First-principles data

tetragonal LaAgO (space group P4/nmm, #129), Mn-for-Ag substitution, 1 of 8 replaced | PBEsol (remark: doubtful: the moment doesn't fit the electron count, so bands are partly filled on this k-mesh) | total spin magnetic moment of the cell: 4.444 μB | maximum local spin moment: 4.173 μB
orthorhombic Mg3LaY2Ir3(010) surface (space group Amm2, #38), film 6.3 angstroms in thickness | r²SCAN | surface energy σ: 1.35 J/m^2
rhombohedral SrAu6Ge (space group R-3m, #166) | r²SCAN | density of electronic states g(E) within roughly 0.2 eV on either side of the Fermi level: 0.317 states/eV per atom
trigonal Ti3VC2P2(11-20) surface (space group P3m1, #156), film 6.2 angstroms in thickness | HSE06 | density of electronic states g(E) within roughly 0.2 eV on either side of the Fermi level: 0.299 states/eV per atom
Pb5CdS6 (space group C2/m) | HSE06 | calculated smallest valence-to-conduction band gap at the same k-point: 1.416 eV
monoclinic ordered Sn0.3Ge0.6Si0.1 (space group Cm, #8), C-for-Ge substitution (site 2 of 6), 1 of 18 replaced | optPBE-vdW | energy of substitution: 2.31 eV
orthorhombic Mg2Rh3Si (space group Cmmm, #65) | r²SCAN | density of electronic states g(E) within roughly 0.4 eV on either side of the Fermi level: 0.231 states/eV per atom
tetragonal La3GaO (space group P4/mmm, #123), neutral H interstitial, 25 atoms per supercell | r2SCAN+SOC | density of electronic states g(E) within roughly 0.4 eV on either side of the Fermi level: 0.791 states/eV per atom
PbZrO3 (space group R-3c) | HSE06 | median ħω of optical transitions: 7.738 eV
trigonal RbMgIrCl6(11-20) surface (space group P312, #149), film 9.4 angstroms in thickness | HSEsol+SOC | ionization potential: 7.02 eV
rhombohedral Ti2InN (space group R3m, #160) | r²SCAN | density of electronic states g(E) within roughly 0.4 eV on either side of the Fermi level: 0.504 states/eV per atom
SrWO4 (space group C2/c) | r2SCAN+rVV10 | calculated widest band gap in the vicinity of the Fermi level: 4.945 eV | calculated ε(lowest unoccupied) − ε(highest occupied): 4.945 eV
La4Ni4FeRu3Al8 (space group I-42m) | PBEsol+DMFT | calculated VBM–CBM gap: 0.00 eV
Pd2NiSe4 (space group Imma), neutral Ni vacancy, 28-atom cell, from the pure elements | PET-OMat-S (machine-learned potential) | formation energy E_f: 1.96 eV
CuGe2P3 (space group Imm2) | r²SCAN | cell length a: 3.784 angstrom | unit-cell edge length b: 11.31 angstrom | c lattice constant: 5.366 angstrom | density: 4.365 g/cm^3 | mean distance to the closest neighbouring atom: 2.270 angstrom | minimum interatomic distance: 2.252 angstrom [experimental value: CuGe2P3 (phase not stated): density 4.318 g/cm³]
orthorhombic Hf3Zr3CN5 (space group Pmm2, #25), neutral O interstitial, 24 atoms per supercell | AM05 | density of electronic states g(E) within roughly 0.4 eV on either side of the Fermi level: 0.242 states/eV per atom